DFT results

[DD-RSH-CAM] Be1 P2 [C2/c], missing P atom (VP), atomic position 4e: 0, 0.07, 0.25 (remark: further charges may be stable): (1+/0) defect level above the top of the valence band = 0.59 eV, donor ionization energy (1+/0) = 0.99 eV, acceptor ionization energy (0/1−) = 1.38 eV, (0/1−) defect level below the bottom of the conduction band = 0.21 eV
[DFT (r2SCAN)] Y2Rh3Ge [R-3m], (10-11) surface, ending in half a plane of Rh over Y: electron work function = 3.1 eV
[DFT (r2SCAN)] Ca2 O4 Si1 [P2_1/c], (010) face, Ca-terminated, with O, O, Ca and O beneath, from the bulk band edges: VBM depth below vacuum = 5.1 eV
[r²SCAN+U] Ca0.2Sr0.8Ni4O8 [R-3m], random solid solution: average Ca–O nearest-neighbor distance = 2.42 Å, average Sr–O nearest-neighbor distance = 2.50 Å
[DFT (r2SCAN)] Ca5 Pt2 [C2/c], (001) face, terminated by half a plane of Ca, with Ca and CaPt beneath: out-of-plane displacement of outer calcium atoms (positive away from the slab centre) = -0.24 Å
[hybrid DFT (HSE06)] Ca1 N6 [Fddd], C dopant on a N site (CN), 16g site at (0.12, 0.12, 0.5) (remark: further charges may be stable): acceptor ionization energy (0/1−) = 1.64 eV, (0/1−) defect level below the bottom of the conduction band = 3.13 eV
[r²SCAN with HSE06 band edges] beta-BaCu4S3, missing Ba atom (VBa) (remark: The perfect crystal gains by a distortion that a defect or a carrier set off in another calculation, so it is probably unstable at 0 K, and these numbers are for the undistorted form): acceptor ionization energy (0/1−) = 0.01 eV, (0/1−) defect level below the bottom of the conduction band = 0.87 eV, (1−/2−) defect level above the top of the valence band = 0.06 eV, (1−/2−) defect level below the bottom of the conduction band = 0.82 eV
[hybrid DFT (HSE06)] ordered BaZr0.75Ti0.25O3 [I4mm], (100) face, Ba4O4-terminated, with Zr3TiO8 beneath, from the bulk band edges: electron affinity = 0.2 eV
[DFT (r2SCAN)] beta′-TaRu, (101) face, TaRu-terminated, with TaRu beneath: out-of-plane displacement of outer tantalum atoms (positive away from the slab centre) = 0.02 Å, out-of-plane displacement of outer ruthenium atoms (positive away from the slab centre) = -0.21 Å
[DFT (r2SCAN)] wurtzite ZnO [P6_3mc], N diffusing interstitially, +1 charge state, unpaired electrons: 2: migration barrier in all three dimensions = 2.77 eV
[DFT (r2SCAN)] m-HfO2, S-Ta pair (SO–TaHf) (remark: S_O–Ta_Hf(+5) may not be converged; the host may rearrange around S_O–Ta_Hf(+5); a level of S_O–Ta_Hf may be missing): (5+/3+) defect level above the top of the valence band = 0.51 eV
[r²SCAN+rVV10] At3 Y1 [C2/m]: monolayer E_vac − E_VBM = 6.17 eV, monolayer electron affinity = 3.33 eV, layer thickness between outermost atomic planes = 3.65 Å, relaxation strain of the exfoliated layer = 0.3 %, centre-to-centre layer separation in the crystal = 7.19 Å, shortest distance between atoms in adjacent layers = 4.35 Å
[DFT (r2SCAN)] 2H-CuAlO2 [P63/mmc], (10-10) surface, ending in CuO2 over 2 Al: out-of-plane displacement of outer copper atoms (positive away from the slab centre) = 0.00 Å, out-of-plane displacement of outer oxygen atoms (positive away from the slab centre) = -0.02 Å
[DD-RSH-CAM] Re6Se7I4 [R3c], I vacancy, site 6a at 0 0 0.14: (1+/0) defect level above the top of the valence band = 0.67 eV, donor ionization energy (1+/0) = 2.21 eV, acceptor ionization energy (0/1−) = 1.46 eV, (0/1−) defect level below the bottom of the conduction band = 1.42 eV
[hybrid DFT (HSE06)] F3 O4 P1 Sn3 [R3], (11-20) face, F-terminated, with Sn beneath, from the bulk band edges: VBM depth below vacuum = 6.9 eV
[DFT (r2SCAN)] alpha-quartz SiO2 [P3221], As on Si's site next to interstitial F (remark: the host may rearrange around As_Si–F_i(-2); F_i can rearrange into a lower defect): Eb ((As_Si-F_i)′′ formed from As_Si′ + F_i′, positive = bound) = -0.47 eV
[hybrid DFT (HSE06)] ordered BaHf0.25Ti0.75O3 [I4mm], (110) face, terminated by half a plane of O, with Ba2HfTiO2 beneath, from the bulk band edges: electron affinity = 3.3 eV
[DFT (r2SCAN)] Ge2 Pd1 [Fm-3m], (110) face, terminated by half a plane of Ge2 Pd1, with Ge2 Pd1 beneath: mean of the two principal surface stresses (tension positive) = 1.5 N/m
[r²SCAN with HSE06 band edges] fluorite CeO2, C dopant on an O site (CO) (remark: further charges may be stable): unpaired electron count at charge 0 = 2, unpaired electron count at charge -1 = 1, unpaired electron count at charge -2 = 0.00
[r²SCAN+rVV10] Ge1 Hf1 Te4 [Cmc2_1]: layer thickness between outermost atomic planes = 7.40 Å, centre-to-centre layer separation in the crystal = 8.08 Å, shortest distance between atoms in adjacent layers = 3.68 Å
[r²SCAN+rVV10 with HSE06 band edges] MgHgTe2 [I-42d], Te vacancy, in the growth that favours it most: ΔEf(q = +2) with the Fermi energy at the VBM = 0.45 eV, ΔEf(q = 0) with the Fermi energy at the VBM = 1.79 eV
[hybrid DFT (HSE06)] Cu2B2SeS3 [C2], F on Se's site: (1+/0) defect level above the top of the valence band = 1.52 eV, donor ionization energy (1+/0) = 1.05 eV, acceptor ionization energy (0/1−) = 1.85 eV, (0/1−) defect level below the bottom of the conduction band = 0.72 eV, (1−/2−) defect level above the top of the valence band = 2.56 eV, (1−/2−) defect level below the bottom of the conduction band = 0.01 eV
[r²SCAN with HSE06 band edges] Ag2 In1 O4 Sc1 [P-3m1], missing Ag atom (VAg), Δμ from equilibrium with the host's decomposition products: formation energy with the Fermi level at midgap = 1.37 eV
[r²SCAN+rVV10 with HSE06 band edges] Cl2 H6 Mg1 N2 [C2/m], Al dopant on a Mg site (AlMg), Δμ from equilibrium with the host's decomposition products (remark: The perfect crystal gains by a distortion that a defect or a carrier set off in another calculation, so it is probably unstable at 0 K, and these numbers are for the undistorted form): formation energy with the Fermi level at midgap = 0.74 eV
[hybrid DFT (HSE06)] Ag5 Ba2 La1 S6 [C2/m], (31-1) face, S-terminated, with Ag beneath, from the bulk band edges: electron affinity = 2.9 eV
[RPA+ on HSE06's orbitals] ordered zinc-blende Si0.5Ge0.5, Sn diffusing interstitially, +2 charge state (remark: In r2SCAN, at the highest saddle, a mostly empty level lies below the host's valence edge, so the defect may not quite hold this charge there; At the highest saddle the closed shell isn't the lowest electronic state; HSE06's gap at that k-point is only 0.46 eV in one structure, and the RPA is unsure at small gaps; The program warned of gap_may_close): migration energy for three-dimensional diffusion = 1.63 eV
[hybrid DFT (HSE06)] Ba1 Cu1 Te3 Y1 [Cmcm], La dopant on a Ba site (LaBa): (1+/0) defect level above the top of the valence band = 1.13 eV, donor ionization energy (1+/0) = 0.03 eV
[DFT (r2SCAN)] Ba3 O4 Zn1 [R-3c], (10-11) face, terminated by half a plane of O, with Ba beneath: depth of empty surface states below the conduction band minimum = 0.15 eV, mean of the two principal surface stresses (tension positive) = -0.4 N/m
[r²SCAN+rVV10] Pd1 Te4 Ti1 [P2/m]: magnitude of the spin contribution to the titanium magnetic moment in the presence of SOC = 0.21 μ_B, net spin moment μS from a spin-orbit calculation = 0.32 μB per formula unit
[r²SCAN+rVV10] LiSnAs [R-3m]: ΔEf = -0.4 eV atom⁻¹
[hybrid DFT (HSE06)] zinc-blende GaAs [F-43m], B-vacancy pair (BGa–VGa) (remark: B_Ga–v_Ga can rearrange into a lower defect; v_Ga can rearrange into a lower defect): Eb ((B_Ga-v_Ga)× formed from B_Ga× + v_Ga×, positive = bound) = 0.09 eV, Eb ((B_Ga-v_Ga)′ formed from B_Ga× + v_Ga′, positive = bound) = 0.09 eV, Eb ((B_Ga-v_Ga)′′ formed from B_Ga× + v_Ga′′, positive = bound) = 0.09 eV, Eb ((B_Ga-v_Ga)′′′ formed from B_Ga× + v_Ga′′′, positive = bound) = 0.02 eV
[r²SCAN+rVV10 with HSE06 band edges] Sb2TeSe2 [R3m], N on Te's site, in the growth that favours it most: ΔEf(q = 0) with the Fermi energy at the VBM = 2.84 eV, ΔEf(q = -1) with the Fermi energy at the VBM = 2.85 eV